Computed values

[MS-B86bl] C15 TaCr2: density of states within about 0.4 eV of the Fermi energy = 0.973 states/eV per atom
[HSE] TaNi4Cu in F-43m, cubic, neutral interstitial C atom, cell size N_atoms = 24: density of states within about 0.4 eV of the Fermi energy = 0.444 states/eV per atom
[r²SCAN] B2 RuAl in Pm-3m, As substituting for Ru, 6.25% As: density of states within about 0.4 eV of the Fermi energy = 0.565 states/eV per atom
[vdW-DF3-opt2] TiNb5Mo6 in Immm, orthorhombic: density of states within about 0.4 eV of the Fermi energy = 0.884 states/eV per atom
[GGA-PBEsol] ZrIrCuAl in F-43m, cubic, neutral Al on the Zr site, cell size N_atoms = 32: density of states within about 0.4 eV of the Fermi energy = 0.551 states/eV per atom
[LDA] Ca4PdAu2Ag in R-3m, rhombohedral: density of states within about 0.4 eV of the Fermi energy = 0.546 states/eV per atom
[r2SCAN+SOC] Mg2RhGa in P63/mmc: density of states within about 0.4 eV of the Fermi energy = 0.497 states/eV per atom
[r2SCAN+SOC] ZrVGe in I4/mmm, tetragonal, Ti at the vanadium position, 1 in every 10 substituted: density of states within about 0.4 eV of the Fermi energy = 0.593 states/eV per atom
[HSE06+D3(BJ)] Cu2ZnSnO4 in Pmm2, orthorhombic, In at the Cu position (site 1 of 2), 1 in every 8 substituted (remark: doubtful: the run may have ended in a false, metastable or unconverged electronic or spin state): density of states within about 0.4 eV of the Fermi energy = 0.118 states/eV per atom, spin polarization near E_F = -8.81 %, total magnetic moment per cell = 2.591 μB, highest spin moment of any atom = 0.717 μB
[GGA-PBEsol] TiTa5C3 in R3, rhombohedral, Mo at the Ta position (site 2 of 3), 1 in every 20 substituted: density of states within about 0.4 eV of the Fermi energy = 0.475 states/eV per atom
[GGA-PBEsol] Ni9ZnSi2 in P4/mmm, tetragonal, neutral Ni on the Si site, cell size N_atoms = 48: density of states within about 0.4 eV of the Fermi energy = 1.016 states/eV per atom, spin polarization near E_F = -25.55 %, total magnetic moment per cell = 8.964 μB, highest spin moment of any atom = 0.670 μB
[MS-PBEl] Mg3WPt12 in P4/mmm, tetragonal, neutral vacant Pt site (site 2 of 5), cell size N_atoms = 32: density of states within about 0.4 eV of the Fermi energy = 0.649 states/eV per atom
[GGA-PBEsol] Hf5Ge3 in P63/mcm, Be substituting for Ge, 1 in 12: density of states within about 0.4 eV of the Fermi energy = 0.488 states/eV per atom
[HSE] ZrNbRu2 in P4/mmm, neutral Nb-on-Zr antisite, 32-atom cell: density of states within about 0.4 eV of the Fermi energy = 0.535 states/eV per atom
[r²SCAN] MoRu6Co3 in P3m1, Ir substituting for Co (next to 9 Co and 3 Mo), 16.7% Ir: density of states within about 0.4 eV of the Fermi energy = 0.894 states/eV per atom, spin polarization near E_F = -16.22 %, total magnetic moment per cell = 9.343 μB, highest spin moment of any atom = 1.941 μB
[r²SCAN] CrZrTaC3 in Imm2, orthorhombic, Si at the C position (site 3 of 3), 1 in every 15 substituted (remark: doubtful): density of states within about 0.4 eV of the Fermi energy = 0.302 states/eV per atom, spin polarization near E_F = 11.36 %, total magnetic moment per cell = 5.666 μB, highest spin moment of any atom = 2.369 μB